Formula; Space group; System; Theory; Result; measured
TiO2; Fd-3m; -; BEEF-vdW; ΘD (elastic) 354.8 K; TiO2 (phase not stated): Debye temperature 760 K (limit as T approaches 0 K)
Mo3Sb; Pm-3n; +3% biaxial strain in the (001) plane, other dimensions held; SCAN; density of states within about 0.2 eV of the Fermi energy 0.692 states/eV per atom; -